Calculated properties

Compound & Symmetry & System & Functional & Remark & Result & observed \\
\hline
CoAl3 & Pm-3m & +1.2% uniaxial strain along [111] & SevenNet-l3i5 (machine-learned potential) & - & average volume per atom 14 A^3/atom & - \\
LuCo2B & P6222 & - & PBE & - & formation energy per atom -0.4 eV atom⁻¹ & - \\
Re2MoTi & No. 225 & - & PET-OMat-S (machine-learned potential) & - & formation energy per atom -0.3 eV atom⁻¹ & - \\
Pd2BaP2 & No. 123 & - & PBEsol & - & unit cell dimension a 4.220 Å; unit-cell parameter c 5.612 Å; density 6.849 g/cm^3; nearest-neighbor distance averaged over all atoms 2.616 Å; minimum distance from Pd to any other atom 2.431 Å & a = 4.256, c = 5.647 Å (CeMg2Si2 type, powder) \\
PbRbI2Br & No. 123 & 3 GPa & PBE+D3 & - & effective mass of electrons 0.09 m₀ & - \\
Rb2PtS2 & Immm & - & HSE06@PBE & - & calculated minimum direct band gap 2.903 eV & - \\
CuAgRbBr4 & No. 131 & - & PET-OMat-S (machine-learned potential) & - & average volume per atom 37 A^3/atom & - \\
ordered W0.5Mo0.5SeS & No. 156 & - & PET-MAD-S 1.6 (machine-learned potential) & doubtful: it includes the strain energy of another functional's geometry & formation energy per atom -0.8 eV atom⁻¹ & - \\